Relaxed structures from a DFT study of one O atom on free-standing graphene with a divacancy whose 4 rim atoms each carry one H

They can include metastable forms, forms that only their symmetry keeps from distorting, and reference structures, such as a clean host or a free molecule. Many lattices were held, and may come from another functional. Learned potentials proposed many of the starting structures, and made any amorphous part.

A sheet (70 C, 4 H and 1 O atoms), relaxed in r2SCAN+rVV10:
75
Lattice="14.7365 0 0 -7.3683 12.7622 0 0 0 14" pbc="T T F"
H 13.716 0.128 5.911
C 5.484 10.955 6.212
C 5.448 12.355 6.165
C 6.706 10.225 6.318
C 4.262 10.249 6.368
H -6.735 11.983 6.363
C 11.674 0.329 6.474
C 5.504 8.128 6.475
C 4.274 8.837 6.453
C 6.729 8.848 6.484
C 3.05 10.974 6.472
C 3.062 12.39 6.538
C 9.214 0.344 6.646
C 6.757 6.016 6.619
C 5.517 6.721 6.576
C 3.048 8.138 6.566
C 1.822 8.855 6.61
C 1.82 10.27 6.579
C 9.227 1.761 6.668
C 11.698 1.754 6.725
C 8.001 2.473 6.702
C 10.471 2.462 6.708
C 7.995 3.893 6.694
C 6.765 4.603 6.677
C 9.222 4.595 6.717
C 4.292 6.021 6.656
C 9.212 6.016 6.719
C 3.06 6.728 6.661
C 7.983 6.723 6.655
C 7.982 8.145 6.674
C 0.593 8.155 6.714
C 0.602 10.986 6.684
C 7.904 10.955 6.687
C 0.613 12.405 6.699
C 6.763 0.357 6.783
C 6.769 1.772 6.769
C 5.543 2.488 6.836
C 5.535 3.898 6.752
C 10.453 3.888 6.757
C 4.303 4.607 6.766
C 11.672 4.602 6.802
C -3.072 6.023 6.794
C -0.623 6.033 6.847
C 1.832 6.026 6.781
C -1.853 6.739 6.816
C 0.602 6.736 6.783
C 10.435 6.726 6.771
C -4.312 8.144 6.838
C -1.866 8.164 6.815
C -0.629 8.867 6.769
C -0.629 10.285 6.774
C -1.837 3.901 6.913
C 3.083 3.911 6.916
C -0.613 4.615 6.947
C 1.844 4.62 6.92
C 9.192 8.823 6.855
C -3.088 8.868 6.865
C -3.094 10.305 6.944
C -1.848 11.001 6.882
C -1.835 12.415 6.895
C 4.32 1.789 7.003
C 12.913 2.477 6.994
C 0.621 3.921 7.048
C 4.324 0.372 7.057
C 3.099 2.509 7.08
C -5.563 10.273 7.083
C -4.287 11.021 7.119
C -0.604 1.863 7.349
C 0.616 2.523 7.315
C -4.265 12.438 7.29
C 1.895 1.813 7.383
C 1.965 0.455 7.612
H 14.114 0.823 7.633
H -6.258 12.719 8.03
O 8.212 10.725 8.089

A sheet (70 C, 4 H and 1 O atoms), relaxed in r2SCAN+rVV10:
75
Lattice="14.7365 0 0 -7.3683 12.7622 0 0 0 14" pbc="T T F"
H 13.714 0.11 6.006
H -6.698 11.958 6.197
C 5.434 12.353 6.25
C 5.453 10.985 6.367
C 11.652 0.349 6.548
C 4.258 10.266 6.555
C 3.042 10.986 6.608
C 3.052 12.406 6.631
C 5.522 8.14 6.697
C 7.973 8.155 6.726
C 6.742 8.827 6.692
C 4.28 8.854 6.679
C 1.823 10.278 6.726
C 6.713 10.286 6.681
C 7.986 10.993 6.692
C 9.203 0.357 6.75
C 9.219 1.769 6.778
C 11.687 1.759 6.807
C 7.991 2.483 6.826
C 10.462 2.47 6.814
C 7.989 3.899 6.829
C 6.764 4.606 6.839
C 9.224 4.608 6.829
C 4.297 6.025 6.847
C 6.759 6.027 6.787
C 9.218 6.024 6.81
C 5.527 6.727 6.767
C 7.986 6.736 6.765
C 10.445 6.734 6.842
C -4.293 8.155 6.848
C 3.065 8.153 6.769
C 1.833 8.865 6.784
C 9.226 8.872 6.777
C -5.484 10.273 6.807
C 0.601 10.993 6.806
C 0.606 12.41 6.81
C 6.753 0.358 6.882
C 6.761 1.779 6.884
C 5.536 3.903 6.912
C 10.452 3.897 6.86
C 4.303 4.613 6.938
C 11.675 4.609 6.894
C -3.067 6.027 6.881
C -1.838 6.741 6.909
C 0.612 6.741 6.933
C 3.07 6.733 6.857
C -1.841 8.157 6.896
C 0.609 8.156 6.866
C -3.072 8.87 6.897
C -0.617 8.866 6.884
C -0.621 10.286 6.883
C 5.538 2.49 6.961
C -1.832 3.902 6.999
C -0.61 6.035 6.966
C 1.847 6.031 6.951
C -3.072 10.287 6.972
C -4.302 10.996 7.029
C -1.842 10.998 6.956
C -1.84 12.415 6.957
C 4.308 0.369 7.084
C 4.31 1.785 7.092
C 12.916 2.48 7.074
C 3.082 3.915 7.067
C -0.607 4.614 7.057
C 1.852 4.623 7.071
C 3.09 2.502 7.193
C 0.623 3.918 7.171
C -4.285 12.433 7.252
C -0.613 1.857 7.43
C 0.616 2.518 7.41
C 1.886 1.802 7.458
C 1.95 0.418 7.607
H 14.103 0.814 7.709
O 7.238 10.957 7.931
H -6.287 12.676 7.994

A sheet (70 C, 4 H and 1 O atoms, net moment 2 μB), relaxed in r2SCAN+rVV10:
75
Lattice="14.7365 0 0 -7.3683 12.7622 0 0 0 14" pbc="T T F"
H 13.694 0.134 5.185
H -6.732 11.929 5.192
C 6.752 10.239 5.533
C 7.979 10.889 5.476
C 5.489 10.968 5.532
C 5.438 12.356 5.472
C 11.663 0.332 5.811
C 6.743 8.835 5.758
C -5.546 10.267 5.815
C 4.278 10.258 5.759
C 5.516 8.132 5.854
C 7.974 8.136 5.859
C 4.283 8.844 5.854
C 9.2 8.846 5.902
C 3.057 10.975 5.859
C 3.059 12.392 5.901
C 9.206 0.342 6.008
C 9.215 1.757 6.03
C 6.753 6.013 5.99
C 9.208 6.012 6.025
C 5.52 6.723 5.966
C 7.978 6.717 5.957
C 10.433 6.726 6.043
C -4.308 8.144 6.01
C 3.06 8.143 5.967
C -3.087 8.86 6.033
C 1.829 8.856 5.993
C 1.826 10.269 5.958
C 0.601 10.981 6.027
C 0.606 12.399 6.043
C 6.751 0.348 6.093
C 6.757 1.765 6.106
C 11.683 1.752 6.06
C 7.988 2.468 6.066
C 10.457 2.46 6.063
C 5.527 3.891 6.125
C 7.984 3.888 6.063
C 10.445 3.886 6.101
C 4.297 4.603 6.143
C 6.757 4.596 6.06
C 9.214 4.594 6.064
C 11.666 4.602 6.125
C -3.076 6.022 6.092
C 1.836 6.024 6.144
C 4.292 6.019 6.054
C -1.852 6.735 6.107
C 0.605 6.733 6.127
C 3.065 6.728 6.055
C -1.858 8.153 6.068
C 0.6 8.151 6.062
C -0.627 8.859 6.066
C -3.1 10.287 6.067
C -0.63 10.278 6.067
C -4.326 10.995 6.065
C -1.859 10.989 6.104
C -1.849 12.405 6.127
C 4.298 0.354 6.228
C 5.53 2.478 6.167
C -1.844 3.9 6.226
C -0.621 6.029 6.168
C 4.3 1.773 6.263
C 3.081 2.491 6.348
C 12.901 2.479 6.304
C 0.615 3.915 6.349
C 3.074 3.902 6.252
C -0.616 4.612 6.263
C 1.841 4.615 6.253
C -4.305 12.413 6.308
C 1.915 0.39 6.637
C 1.868 1.781 6.567
C -0.621 1.854 6.634
C 0.606 2.509 6.567
H 14.1 0.82 6.929
H -6.34 12.623 6.94
O 1.021 1.734 8.815

A sheet (70 C, 4 H and 1 O atoms, net moment 2 μB), relaxed in r2SCAN+rVV10:
75
Lattice="14.7365 0 0 -7.3683 12.7622 0 0 0 14" pbc="T T F"
H 13.312 0.029 5.385
H -6.721 11.932 5.996
C 8.008 10.898 6.294
C 6.768 10.259 6.438
C 5.594 12.508 6.397
C 5.558 10.992 6.484
C 11.639 0.377 6.628
C 5.531 8.142 6.647
C 7.987 8.138 6.631
C 6.758 8.841 6.588
C 4.312 8.861 6.636
C -5.518 10.261 6.573
C 4.333 10.294 6.579
C 3.082 10.986 6.602
C 3.077 12.415 6.62
C 6.761 0.345 6.694
C 9.208 0.353 6.668
C 6.753 1.764 6.702
C 9.201 1.769 6.682
C 7.974 2.477 6.687
C 10.416 2.486 6.732
C 5.525 3.89 6.743
C 7.977 3.893 6.702
C 6.751 4.6 6.709
C 9.202 4.603 6.723
C 4.3 6.013 6.74
C 6.753 6.016 6.693
C 9.209 6.017 6.716
C 5.526 6.722 6.695
C 7.982 6.723 6.679
C 10.441 6.72 6.741
C -4.291 8.136 6.726
C 3.082 8.145 6.696
C -3.062 8.845 6.727
C -0.603 8.846 6.747
C 1.853 8.849 6.701
C 9.219 8.84 6.659
C -3.065 10.269 6.741
C -0.602 10.267 6.722
C 1.862 10.275 6.657
C -1.83 10.976 6.742
C 0.625 10.98 6.683
C -1.829 12.396 6.728
C 0.62 12.399 6.675
C 4.32 0.345 6.818
C 4.306 1.763 6.839
C 11.643 1.775 6.781
C 5.528 2.473 6.754
C 10.427 3.896 6.755
C 4.299 4.596 6.773
C 11.659 4.596 6.796
C -3.068 6.011 6.779
C 1.844 6.001 6.824
C -1.837 6.715 6.803
C 0.621 6.715 6.822
C 3.073 6.721 6.753
C -1.833 8.135 6.757
C 0.626 8.135 6.756
C -4.288 10.977 6.761
C 3.081 2.471 6.927
C -1.857 3.876 6.919
C 3.073 3.882 6.859
C 1.84 4.578 6.899
C -0.609 5.995 6.869
C 12.846 2.476 6.982
C 0.613 3.844 7.014
C -0.615 4.582 6.967
C -4.27 12.398 6.964
C 1.866 1.751 7.161
C 0.625 2.435 7.175
O 13.936 0.3 7.343
C 1.96 0.357 7.324
C -0.706 1.739 7.514
H -6.265 12.596 7.703
H -0.78 1.837 8.615

A sheet (70 C, 4 H and 1 O atoms), relaxed in r2SCAN+rVV10:
75
Lattice="14.7365 0 0 -7.3683 12.7622 0 0 0 14" pbc="T T F"
H 13.701 0.122 5.467
H -6.716 11.977 5.791
C 5.448 12.353 5.778
C 6.773 10.251 5.932
C 5.505 10.97 5.885
C 7.995 10.912 5.967
C 11.67 0.334 6.1
C 6.758 8.839 6.115
C 4.291 10.259 6.098
C 5.529 8.134 6.188
C 7.987 8.139 6.222
C 4.295 8.844 6.193
C 3.068 10.974 6.177
C 3.068 12.392 6.2
C 9.214 0.343 6.301
C 9.225 1.758 6.315
C 11.694 1.754 6.34
C 10.468 2.461 6.349
C 6.764 6.013 6.307
C 5.532 6.723 6.29
C 7.99 6.718 6.29
C 3.072 8.143 6.306
C 9.212 8.85 6.3
C 1.841 8.855 6.333
C -5.536 10.272 6.283
C 1.837 10.268 6.283
C 0.614 12.399 6.349
C 6.758 0.348 6.402
C 6.766 1.765 6.407
C 7.997 2.469 6.356
C 5.538 3.89 6.438
C 7.994 3.888 6.36
C 10.455 3.887 6.404
C 6.767 4.595 6.364
C 9.225 4.594 6.371
C 11.676 4.602 6.45
C -3.065 6.021 6.437
C 4.303 6.017 6.382
C 9.219 6.012 6.354
C 3.076 6.726 6.396
C 10.444 6.726 6.392
C -4.298 8.144 6.39
C 0.612 8.15 6.416
C -1.846 8.152 6.436
C -3.077 8.86 6.423
C -0.615 8.859 6.426
C -0.619 10.278 6.417
C 0.611 10.981 6.35
C 5.54 2.478 6.486
C 4.306 4.6 6.47
C -0.609 6.027 6.526
C 1.848 6.022 6.504
C -1.839 6.733 6.463
C 0.616 6.732 6.489
C -3.089 10.286 6.484
C -4.316 10.992 6.55
C -1.847 10.989 6.475
C -1.842 12.404 6.468
C 4.306 0.357 6.603
C 4.314 1.774 6.62
C 12.912 2.478 6.608
C -1.834 3.9 6.558
C 3.083 3.898 6.606
C -0.605 4.606 6.623
C 1.852 4.612 6.629
C 3.092 2.485 6.732
C 0.627 3.909 6.743
C -4.28 12.408 6.796
C 1.889 1.787 7.043
C -0.618 1.85 6.962
C 0.616 2.501 6.984
H 14.076 0.794 7.162
C 1.997 0.407 7.291
O -6.301 12.512 8.041
H 0.551 0.405 8.533
